{"formula": "Ni6MoO9", "sg": "R-3", "xc": "r²SCAN+U", "largest local moment [μ_B]": 1.66, "saturation magnetisation μ_0M_s [T]": 0.00, "energy gain of the FM state over the most stable alternative spin configuration [meV per magnetic atom]": -55}